DFT results

Mo<sub>3</sub>S<sub>7</sub> (Cmcm, #63) was studied in r2SCAN+rVV10, where its mean atomic volume equals 20.0 Å³ per atom.

Within r²SCAN, a (40-1) slab of Ag<sub>4</sub>TeO<sub>5</sub> (C2/c, #15) (remark: may be polar) is found to have a surface formation energy of 0.73 J/m^2.